Computed values

r2SCAN run on Ba₆Os₂ON₆ (R3̄) finished: mean phonon frequency = 217 cm⁻¹, T_D derived from the average phonon frequency = 417 K, largest gap in the vibrational density of states (VDOS) = 274 cm⁻¹, zero-point vibrational energy = 40.4 meV per atom, specific heat c_v at 298 K = 0.252 J/g·K